DFT results

| formula | space group | theory | remark | result |
|---|---|---|---|---|
| BaFeSi3O9 | Ama2 | r2SCAN+U | - | largest local moment 3.46 Bohr magnetons; volume magnetization μ$_{0M}$ 0.00 T; magnetic energy difference ΔE = E$_{other}$ − E$_{FM}$ (lowest-energy other order) -9 meV per magnetic atom |
| Ca6La6NiGe11 | P21/m | r2SCAN meta-GGA | the magnetic order is undecided | largest local moment 0.08 Bohr magnetons; volume magnetization μ$_{0M}$ 0.01 T; magnitude of the spin polarisation P at the Fermi energy 5 % |